DFT results

formula  symmetry  system  functional  remark  N(E) within ~0.2 eV of EF [states/eV per atom]
(0001)-oriented Rh3Si2 surface  P-3m1  slab thickness = 15.1 Å  revPBE  -  0.450
(11-20)-oriented TiWCN surface  P3m1  slab thickness = 4.3 Å  DFT-PBEsol  -  0.607
(100)-oriented GaPb2Sn2 surface  P2/c  slab thickness = 18.3 Å  DFT-PBE  -  0.409
Ir2P  Fm-3m  (111) surface, 6.5 Å film  DFT (LDA)  -  0.568
HfZr2TiN2  Amm2  (010) surface, 11.4 Å film  DFT-PBEsol  -  0.813
ScPdZnAl  F-43m  (110) surface, 9.0 Å film  DFT-PBE  -  0.619
(100)-oriented ThCu2Si2 surface  I4/mmm  slab thickness = 8.2 Å  r2SCAN+D3(BJ)-ATM  -  0.434
(001)-oriented RuO2 surface  P4_2/mnm  slab thickness = 4.6 Å  optB88-vdW  -  0.759
(10-10)-oriented Zr2BC surface  R-3m  slab thickness = 4.8 Å  DFT-PBE  -  0.699
(10-10)-oriented HfN surface  P6_3/mmc  slab thickness = 5.4 Å  DFT-PBEsol  doubtful  0.328
InSn  -  (010) film, about 10 Å thick ({110} on the underlying cubic axes)  PBE+D3  doubtful  0.463
(100)-oriented NbO2 surface  C2/m  slab thickness = 6.1 Å  DFT-PBEsol  -  0.530